Simulation summary

[r2SCAN+rVV10 with HSE06 band edges] film of cubic LaRh2 (110) on tetragonal InGaSb2 (100) [zincblende (110)], lattice match 2 (remark: this method failed a lab check: a barrier's change between two metals on one substrate): Schottky barrier height for electrons = 0.0376 eV, Schottky barrier height for holes = 0.0749 eV
[r2SCAN+rVV10] Fm-3m CoSi2(111) on Pm-3m RbAu(110): smallest cross-interface atomic separation = 2.48 Å, dipole-induced potential shift at the interface = 2.37 eV
[r2SCAN+rVV10 with HSE06 band edges] β-gallia-structured Al2O3 (100)/CuZn (110) interface: Schottky barrier height for electrons = 3.00 eV
[r2SCAN+rVV10] cubic CaO (100) with a tetragonal Zr5Te4 (110) overlayer: smallest cross-interface atomic separation = 2.06 Å, dipole-induced potential shift at the interface = 2.04 eV